Computed values

crystal	theory	remark	log₁₀ of the desorption rate coefficient in s⁻¹ at 200 °C	log₁₀ of the desorption rate coefficient in s⁻¹ at 300 °C	log₁₀ of the desorption rate coefficient in s⁻¹ at 400 °C
HCl adsorbate on Al/Cu-terminated η2-CuAl(001) slab (axes b < c < a)	detailed balance with unit sticking on rev-vdW-DF2	this method missed its lab check on binding energies	11.0	11.5	11.9
Al(N(CH3)2)2Cl adsorbed on Al-terminated Ni2Al3(10-11)	detailed balance with unit sticking on r2SCAN+rVV10//rev-vdW-DF2	the same calculation in rev-vdW-DF2 missed its lab check on binding energies	-17.2	-10.7	-6.2